First-principles data

HSE06 run on NiInBi [P6₃mc] (remark: without LO-TO splitting) finished: highest phonon wavenumber at q = 0 (without LO–TO splitting) = 180 cm⁻¹
PBEsol run on Mg₂Y₂ZnAu₃ [I4mm] finished: stiffness matrix element C33 = 113.5 GPa, stiffness matrix element C44 = 37.64 GPa, VRH Poisson's ratio = 0.345, polycrystalline P-wave velocity = 3.546 km/s, S-wave velocity of the polycrystalline material = 1.727 km/s, θD from the mean sound velocity = 213.2 K
HSE06 run on Sr₂NiSi₃ [Pmm2] finished: calculated band gap Eg = 0.0 eV
HSE12 run on IrSn₂ [P4₂/mnm] finished: calculated band gap Eg = 0.0 eV; vs measured: IrSn2 (Fm-3m): band gap 0 eV (a metal, no gap)
r2SCAN run on BeSe [P4₂/mnm], -2% strain applied along the [001] axis finished: calculated band gap Eg = 3.3 eV; vs measured: unstrained BeSe (F-43m): band gap 4.2 eV
HSE06 run on Sc3Zr [P-6m2] finished: V/N = 25 Å3/atom
HSE06 run on ZrMo2O8 [C2/c], -2.4% uniaxial strain along [010], other dimensions held finished: calculated smallest direct gap = 4.460 eV
HSE06 run on ordered Cs₁.₅Rb₀.₅CuP [Pm] finished: calculated smallest direct gap = 1.683 eV
r2SCAN run on Cd₄Zn₃S₆Se [R3m], under 2 GPa pressure finished: min. optical phonon freq. at Γ (imag. as negative) = 22.67 cm⁻¹
LAK run on LaRuSi₃ [I4mm] finished: V/N = 18 Å3/atom
CAM-B3LYP run on ordered Cd₀.₂₅Zn₀.₇₅Te [P4̄m2], +1.6% biaxial strain parallel to (001), zero out-of-plane strain finished: calculated smallest direct gap = 4.200 eV
LDA run on ordered Cd₀.₇₅Zn₀.₂₅O [P4̄3m] finished: min. optical phonon freq. at Γ (imag. as negative) = 73.23 cm⁻¹
PBEsol+DMFT run on V₄CN [C2/m] finished: maximum long-time d-shell magnetic moment in the paramagnetic phase = 0.122 μ_B, largest instantaneous d-shell magnetic moment = 1.800 μ_B, quasiparticle mass enhancement = 1.267
Hartree-Fock run on AgHg2GaTe4 [I-42m] finished: calculated band gap Eg = 5.8 eV
r2SCAN run on Li3H3I2ClBr3 [Cm], +1% biaxial strain in the (001) plane, other dimensions held finished: average nearest-neighbor distance = 2.006 Å, shortest bond length from Br to its first coordination sphere = 2.433 Å, maximum distance from Br to its first-shell neighbors = 2.794 Å
EV93 run on ordered Ga₀.₈In₀.₂As [I4̄m2] finished: average electron effective mass = 0.05 m_0